DFT results

PBEsol predicts that a (101)-oriented Ba2Ag6As5 surface (space group No. 139) (film 4.5 angstroms in thickness) has an average nearest-neighbor distance ⟨dNN⟩ of 2.637 Å, a slab thickness d between the centres of the outermost atoms of 3.457 Å and a smallest interatomic separation of 2.492 Å.

r²SCAN gives the (110) surface of MnRuNiAl (space group F-43m) (6.2 Å film) an average nearest-neighbor distance ⟨dNN⟩ of 2.487 Å, a slab thickness d between the centres of the outermost atoms of 4.265 Å and a smallest interatomic separation of 2.416 Å.

r²SCAN predicts that a (100)-oriented Ca2Pd6Sb surface (space group No. 12) (film 9.5 angstroms in thickness) has an average nearest-neighbor distance ⟨dNN⟩ of 2.670 Å, a slab thickness d between the centres of the outermost atoms of 7.469 Å and a smallest interatomic separation of 2.539 Å.

r²SCAN gives the (110) surface of Rh4Al (space group I4/m) (8.4 Å film) an average nearest-neighbor distance ⟨dNN⟩ of 2.521 Å, a slab thickness d between the centres of the outermost atoms of 7.140 Å and a smallest interatomic separation of 2.474 Å.

r²SCAN gives a (11-20)-oriented BaAuZnIn surface (space group No. 160) (film 11.4 angstroms in thickness) an average nearest-neighbor distance ⟨dNN⟩ of 2.847 Å, a slab thickness d between the centres of the outermost atoms of 10.02 Å and a smallest interatomic separation of 2.598 Å.

r²SCAN gives a (010)-oriented TlCNS surface (space group No. 57) (film 6.7 angstroms in thickness) an average nearest-neighbor distance ⟨dNN⟩ of 1.701 Å, a slab thickness d between the centres of the outermost atoms of 5.539 Å and a smallest interatomic separation of 1.179 Å.

r²SCAN predicts that a (100)-oriented CsSnSe3 surface (space group No. 2) (film 11.8 angstroms in thickness) has an average nearest-neighbor distance ⟨dNN⟩ of 2.725 Å, a slab thickness d between the centres of the outermost atoms of 9.905 Å and a smallest interatomic separation of 2.398 Å.

r²SCAN gives a (100)-oriented YTe2 surface (space group No. 129) (film 6.6 angstroms in thickness) an average nearest-neighbor distance ⟨dNN⟩ of 3.070 Å, a slab thickness d between the centres of the outermost atoms of 5.155 Å and a smallest interatomic separation of 3.019 Å.

r²SCAN predicts that a (11-20)-oriented Ba2MgAu surface (space group No. 160) (film 14.2 angstroms in thickness) has an average nearest-neighbor distance ⟨dNN⟩ of 3.049 Å, a slab thickness d between the centres of the outermost atoms of 12.48 Å and a smallest interatomic separation of 2.642 Å.

r²SCAN gives a (001)-oriented CrPd4 surface (space group No. 87) (film 7.7 angstroms in thickness) (remark: not the ground state) an average nearest-neighbor distance ⟨dNN⟩ of 2.706 Å, a slab thickness d between the centres of the outermost atoms of 5.791 Å and a smallest interatomic separation of 2.697 Å.

r²SCAN predicts that a (001)-oriented cobalt phosphoselenide surface (space group No. 198) (film 11.0 angstroms in thickness) has an average nearest-neighbor distance ⟨dNN⟩ of 2.238 Å, a slab thickness d between the centres of the outermost atoms of 9.783 Å and a smallest interatomic separation of 2.135 Å.

r²SCAN gives a (10-11)-oriented Ir3Cu2 surface (space group No. 166) (film 4.6 angstroms in thickness) (remark: doubtful: the cells may differ in a second way, such as a distortion that only some of them made, so their differences needn't come from the stated change) an average nearest-neighbor distance ⟨dNN⟩ of 2.484 Å and a smallest interatomic separation of 2.434 Å.